LAK on r²SCAN geometries run on amorphous InGaZnO4, Zn atom (bonded to 4 O; 3.91 Å from the defect) at an O vacancy (charge +2; the missing O was bonded to 2 Ga and 1 Zn; nearest metals Zn at 1.8 Å, Ga at 2.2 Å, Ga at 2.3 Å, Zn at 2.9 Å and Zn at 3.4 Å) (remark: such values missed their lab check; a learned potential made the glass) finished: ⁶⁷Zn quadrupole coupling C_Q (eQV_zz/h) = 21.4 MHz